First-principles data

At the LC-ωPBE-D3(BJ)/SMD//B3LYP-D4 level, the attack of NH2OH through O that cleaves the Si-N bond of Si(NH2)2(OH)-NHSiH3 (cluster model of Si3N4) in water (3 additional explicit water molecules, 1 M etchant, associative mechanism) (remark: this method missed its lab check; in ωB97M-V/SMD it lies below a neighboring minimum, so is no barrier from that side) shows a Gibbs energy ΔG of transition state 3 (hydrogen transfer step) with respect to infinitely separated reactants at 25 °C of 40.3 kJ mol⁻¹. According to ωB97M-V/SMD//B3LYP-D4, rupture of the Si-O bond in Si(OH)3-OC(O)CH3, a deposited SiO2 cluster model, by HF (aq) (3 additional explicit water molecules, 1 M etchant, associative mechanism) (remark: this method missed its lab check; in ωB97M-V/SMD it lies below a neighboring minimum, so is no barrier from that side) has a Gibbs free energy change from the isolated reactants to the third transition state (coupled Si-O cleavage and H transfer) at 25 °C of 9.5 kJ mol⁻¹. At the PBE0-D3(BJ)/SMD//B3LYP-D4 level, H3PO4-mediated Y–O bond scission in the Y2O3 model cluster YF2(H2O)-OY(OH)2(H2O) in water (with 3 extra explicit water molecules and 1 M etchant, route where the new group first attaches to the metal) (remark: this method missed its lab check; in ωB97M-V/SMD it lies below a neighboring minimum, so is no barrier from that side; includes the metal's uptake of water; the metal may hold too few waters; forms with a further bridge, which can be much lower, were left out) shows a ΔG‡ for Y-O bond cleavage via TS3 measured from the separated reactants at 25 °C of -124.6 kJ mol⁻¹. According to LC-ωPBE-D3(BJ)/SMD//B3LYP-D4, silicon–silicon bond cleavage of SiH3–SiH3 by F⁻ in water, modelling silicon (2 additional explicit water molecules, 1 M etchant, associative mechanism) (remark: this method missed its lab check; no saddle was found, so a constrained structure stands in for it) has a ΔG‡ for Si-O bond formation via TS3 measured from the separated reactants at 25 °C of 96.9 kJ mol⁻¹.